When Li4Co3Sn5O16 (space group Cm) is calculated with PBE+U, the net magnetic moment μ is 0.11 μB per atom.

We ran DFT (PBE) on CuMnSb (space group I4̄m2) (-1% biaxial strain parallel to (100)) and found that its net magnetic moment μ is 0.00 μB per atom.

We ran HSE06 hybrid DFT on a 2D sheet of CrSBr and found that its net magnetic moment μ is 1.00 μB per atom.

When VNbMo2O10 (space group P4mm) is calculated with optB88-vdW, the net magnetic moment μ is 0.01 μB per atom.

We ran DFT-LDA on Rh₃Co₇ (space group P3m1) and found that its net magnetic moment μ is 1.19 μB per atom.

We ran DFT (PBEsol) on CoNiZnSn (space group P4mm) (+1.2% biaxial strain parallel to (001)) and found that its net magnetic moment μ is 0.16 μB per atom.

We ran r2SCAN meta-GGA on VNbO₄ (space group I4̄m2) and found that its net magnetic moment μ is 0.33 μB per atom.

When CuAu-I-type MnPt (+1% biaxial strain parallel to (001)) is calculated with RPBE, the net magnetic moment μ is 0.00 μB per atom.

We ran DFT (PBE) on Li₃CuF₆ (space group R3̄) and found that its net magnetic moment μ is 0.20 μB per atom.

As measured, unstrained FeCo (Pm-3m) has a saturation moment per atom of 2.5 μB (0 K). We ran SCAN on FeCo (space group Pm3̄m) (using the FePd cell parameters) and found that its net magnetic moment μ is 2.47 μB per atom.

When HgCr2S4 (Fd-3m) is measured, the saturation moment per atom is 0.78 μB (spinel, in a saturating field, metamagnetic, spiral order in zero field). We ran DFT (PBEsol) on spinel HgCr₂S₄ and found that its net magnetic moment μ is 0.85 μB per atom.

We ran DFT-LDA on VSnS₂Se₂ (space group P3m1) (+1% biaxial strain parallel to (0001)) and found that its net magnetic moment μ is 0.17 μB per atom.

When Sr₂CoMnO₅ (space group P4/mmm) (under uniaxial strain of +1.2% in the [001] direction) is calculated with DFT (PBE), the net magnetic moment μ is 0.63 μB per atom.

We ran DFT (PBE) on Ni₂MnSi (space group Fm3̄m) and found that its net magnetic moment μ is 0.94 μB per atom.

We ran DFT (PBEsol) on Mn₂PtGa (space group Pmmm) (under uniaxial strain of -1% in the [010] direction) and found that its net magnetic moment μ is 0.00 μB per atom.

We ran r2SCAN meta-GGA on Li2La2Mn3O10 (space group I4/mmm) and found that its net magnetic moment μ is 0.53 μB per atom.